DFT results

Compound	Case	Theory	Remark	Et − Ev (+1/0), 4H-SiC [eV]	EC − ε(+1/0) of 4H-SiC [eV]	Defect level (+1/0) above EV of a-SiO₂ [eV]	(+1/0) charge transition level below the CBM of amorphous SiO₂ [eV]
C dangling bond (backed by three Si, a C adatom over a second-layer C) near the interface of SiO2 on the polar faces of 4H-SiC	0.4 Å into the amorphous SiO₂ from interface 1, the Si face (0001) of 4H-SiC against SiO₂	HSE06	one site in one model; this method missed its lab check	2.48	0.65	4.68	2.79